DFT results

Compound, Space group, System, Method, Remark, Result
B-Nb2O5, -, "molybdenum in an interstitial position, growth conditions chosen to minimise the dopant's formation energy, Mo chemical potential 0 eV referenced to the element", r2SCAN with HSE06 band edges, a lower state may be missing; not checked against measurements, formation energy at the VBM for charge state +3 -8.63 eV; formation energy at the VBM for charge state +2 -5.64 eV; formation energy at the VBM for charge state +1 -2.57 eV; formation energy at the VBM for charge state 0 0.78 eV
gas-phase reaction GeCl3(NSi2H6) → GeCl3 + NSi2H6, -, NSi2H6: disilylamido, a collision-limit estimate on CCSD(T)//PBE0-D3(BJ), not checked against measurements, upper-limit estimate of log10(k∞ / s⁻¹) at T = 200 °C -22.9; upper-limit estimate of log10(k∞ / s⁻¹) at T = 300 °C -15.4; upper-limit estimate of log10(k∞ / s⁻¹) at T = 400 °C -10.2
amorphous Al2O3 with 7.2 OH per nm², -, "reaction benzotriazole → C6H4N3* + H* (by N-H scission), 1.11 nm² cell, gas at 10 Pa", transition-state theory on ωB97M-V//r2SCAN+rVV10, "r2SCAN+rVV10 missed its lab check on sticking probabilities; a higher saddle may lie on the way; includes a surface proton's move; one patch of a glass that a learned potential made; other bonds change too; the product can fall back, so it assumes a further step that takes 1 s; the slab has a lower form; with estimated vibrations", "log10(r_net / s⁻¹) per site at 150 °C, competing reactions neglected -5.0; log10(r_net / s⁻¹) per site at 250 °C, competing reactions neglected -4.8; log10(r_net / s⁻¹) per site at 350 °C, competing reactions neglected -6.4; log10(r_net / s⁻¹) per site at 450 °C, competing reactions neglected -7.5"
(111)-oriented NiAl surface, Pm-3m, outer planes as cut: Al/Ni/Al/Ni at depths of 0.0/0.8/1.7/2.5 Å, optB88-vdW//rev-vdW-DF2, not checked against measurements, surface energy per unit area (at mid-range chemical potentials) 1.87 J/m2
clean (010) facet of α-MoO3, -, "ligand transfer O* + CF4 → O-CF3* + F*, which hands F to a top Mo atom (originally bonded to 6 O), 1.29 nm² supercell", ωB97M-V//r2SCAN+rVV10, not checked against measurements; the slab may be too thin, "energy barrier from the adsorbed state 3.51 eV; transition state energy with respect to the separated reactants 3.30 eV; transition-state energy relative to the final state, ETS − EFS 2.72 eV; overall energy barrier (largest energy rise from any state to any later state) 3.51 eV"
180° ferroelectric domain wall parallel to (110) in the polar orthorhombic (Pca2_1) phase of HfO2, -, "a twin that exchanges a and b, by the operation (b,-a,-c)", HSE06 on r2SCAN+rVV10 geometries, not checked against measurements; the cell's two walls differ, "EDW 510.2 mJ/m²; coherent domain-wall motion barrier per step, with O kept in its cation tetrahedron 117.6 mJ/m²"
gaseous VCl2⁻, -, "quintet, anion of: vanadium dichloride", PBE0-D3(BJ)//ωB97X-D3(BJ), -, "triplet–quintet electronic energy gap, E(triplet) − E(quintet) 0.63 eV"
a single Mo adatom on Cu(100) with a quarter monolayer of S, -, -, r2SCAN+rVV10, functionals disagree on its spin; the added element's arrangement is assumed, "minimum adatom–S distance at the TS of the lowest-barrier hop 2.29 angstrom; saddle-point height over the outermost atom of the clean surface, lowest-energy hopping path 0.68 angstrom; atoms-in-molecules (AIM) charge at the saddle point of the minimum-barrier hop 0.95 e; absolute Hirshfeld spin moment of the adatom at the saddle point of the easiest hop 2.71 μ_B"